Computed values

Q: What does GAM give for the (001) surface of VNbO4 [C2/m] (18.7 Å film)?
A: The DOS near EF (about ±0.2 eV) is 0.588 states/eV per atom, the electron spin polarization in an energy window around EF is 100 % and the highest spin moment of any atom is 1.900 μ_B.

Q: What does BLYP give for the neutral Ir vacancy in La₈Ir₃RhAu₃ [R-3m] (30-atom supercell, elemental reference states) (remark: doubtful: it includes the strain energy of another functional's geometry)?
A: The defect formation energy is 2.22 eV.

Task: estimate the LDA result for the (110) surface of MgZrN2 [I41/amd] (14.1 Å film).
Answer: E_vac − E_CBM 3.43 eV

Task: estimate the HSEsol result for a Ti atom occupying a vanadium lattice site (13-fold site) in a sheet of V₃S₂ (with 6.67% titanium).
Answer: DOS near EF (about ±0.4 eV) 0.476 states/eV per atom

Task: estimate the TASK result for CaSn₂Te₃ (10-10) [P-3m1] (15.4 Å thick film).
Answer: valence band maximum below the vacuum level 4.78 eV

Q: What does r²SCAN give for SrPt3P [Pm]?
A: The DOS near EF (about ±0.4 eV) is 0.479 states/eV per atom.

Task: estimate the HSE06 result for a Na atom occupying a Sr lattice site (20-fold site) in Sr₃Pd₇In₂ [R-3m] (sublattice concentration 1/12).
Answer: substitutional energy 0.64 eV

Task: estimate the DD-RSH-CAM result for CaAg₂SnS₄ [I-42m].
Answer: theoretical widest DOS gap near the Fermi level EF 2.677 eV and theoretical energy of the lowest unoccupied state relative to the highest occupied state 2.677 eV

Q: What does PBEsol give for an Au atom occupying an Ag lattice site (site 1 of 3) in Ag₅Cu₄ [R3] (with 20% gold)?
A: The DOS near EF (about ±0.4 eV) is 0.285 states/eV per atom.

Q: What does PBEsol give for CrMoRu6Al4 [Amm2]?
A: The V/N is 13.3 Å3/atom.

Task: estimate the r²SCAN result for Zr₂ScPt₃Zn₃ [Amm2].
Answer: formation energy -0.93 eV/atom

Q: What does MACE-MPA-0+D3(BJ) (machine-learned potential) give for a 2D sheet of Mg₂SeI₂ [R-3m] (layer count 3)?
A: The energy of cleavage is 0.24 J m-2.

Task: estimate the r²SCAN+rVV10 result for V₅Mn₆Ge (010) [Cmmm] (18.1 Å thick film) (remark: doubtful).
Answer: theoretical bandgap 0.00 eV

Task: estimate the r²SCAN+rVV10 result for ZrSnTe₁₀ [Amm2].
Answer: V/N 34.9 Å3/atom

Task: estimate the r²SCAN result for Ta₅Rh (010) [Cmmm] (20.3 Å thick film).
Answer: average distance from each atom to its closest neighbor 2.756 Å, distance between the top and bottom atomic planes of the slab 18.14 Å and minimum distance between any two atoms 2.668 Å

Task: estimate the LDA result for neutral Ti on the Sc site in Sc₃Ti₅N₈ [R-3m] (supercell of 32 atoms).
Answer: DOS near EF (about ±0.4 eV) 0.376 states/eV per atom

Task: estimate the HSE06 result for Cr₂Rh₃Zn (101) [P4/mmm] (8.5 Å thick film).
Answer: DOS near EF (about ±0.2 eV) 0.400 states/eV per atom, electron spin polarization in an energy window around EF 37.52 % and highest spin moment of any atom 3.712 μ_B

Q: What does PBEsol give for B2 thorium monoselenide?
A: The formation energy is -1.45 eV/atom.

Task: estimate the PBEsol result for a S atom occupying a F lattice site (site 1 of 2) in In₂TiF₆ [C2/m] (sublattice concentration 1/18).
Answer: mean distance between the dopant and the closest atom 2.376 Å and atomic volume change ΔΩ/Ω0 0.031 %

Q: What does rev-vdW-DF2 give for a 2D sheet of IrNiSe₄ [C2/m] (layer count 2)?
A: The WF is 5.46 eV.

Task: estimate the MS0 result for Cs₂Ca₂H₂ClF₃ [Fmmm] (remark: doubtful: the cell and its end members may not have kept one structure).
Answer: formation energy referenced to the P4/mmm phases of CsCaHF₂ and CsCaHCl₂ 36.54 meV per atom

Q: What does HSE06 give for Cs₄PtO₄ (010) [C2/m] (13.2 Å thick film)?
A: The valence band maximum below the vacuum level is 4.06 eV.

Task: estimate the PBEsol result for a neutral Pt-on-Se antisite (site 2 of 3) in a sheet of PtTa2Se6 (27-atom cell, from the pure elements).
Answer: defect formation energy 1.96 eV

Q: What does HSE06 give for Lu substituting for V (5-fold site) in V2O5 [P-1] (1 in 8)?
A: The theoretical energy of the lowest unoccupied state relative to the highest occupied state is 0.286 eV, the net μ_spin per cell is 2 μ_B and the highest spin moment of any atom is 1.113 μ_B.